Calculated properties

GeIrTi (space group P-6m2), [0001] axis strained by +1.5%, remaining dimensions unchanged
functional: r2SCAN meta-GGA
lowest optical phonon at the zone centre (negative if imaginary): 109.6 cm⁻¹

ordered In<sub>0.6</sub>Al<sub>0.4</sub>As (space group R3m), under an applied pressure of 2 GPa
functional: r2SCAN meta-GGA
volume: 25.4 Å³/atom

AuCuPtTi (space group I-4m2)
functional: DFT (PBEsol)
volume: 14.5 Å³/atom

In<sub>2</sub>LiPt (space group Fm-3m)
functional: MACE-MPA-0 (machine-learned potential)
remark: without LO-TO splitting
highest zone-center phonon frequency: 292 cm-1

IrLa (space group P6<sub>3</sub>/mmc)
functional: rSCAN
density of states within about 0.2 eV of the Fermi level: 0.351 states/eV per atom
mean Fermi velocity: 4.864 10⁵ m/s

GaSeF (space group R3m), at 6 GPa
functional: HSE06+D3
lattice constant a: 3.716 Å
lattice constant c: 14.06 Å
density: 4.969 g/cm³
mean distance to the nearest neighbour: 1.965 Å
mean distance from the Se site to its 3 nearest neighbours: 2.369 Å

Ga2AlSb3 (space group C222)
functional: DFT (PBEsol)
remark: without LO-TO splitting
highest zone-center phonon frequency: 316 cm-1

Rh<sub>5</sub>Ta<sub>3</sub> (space group Cmmm), +0.8% (001) biaxial strain
functional: HSE06 hybrid DFT
volume: 15.2 Å³/atom